Calculated properties

amorphous 1:2:1 indium-gallium-zinc oxide, Zn atom (bonded to 5 O; 3.97 Å from the defect) at an O vacancy (charge 0; the missing O was bonded to 1 In and 2 Ga; nearest metals Ga at 1.6 Å, In at 1.9 Å, Ga at 2.4 Å, Zn at 2.8 Å and In at 3.6 Å)
functional: r2SCAN
remark: not checked against measurements; a learned potential made the glass; with the core hole its sign may differ
initial-state Zn 1s binding-energy shift (relative to its element's mean in the defect-free film): -0.55 eV
initial-state Zn 1s binding-energy shift (relative to the same atom without the defect): -0.13 eV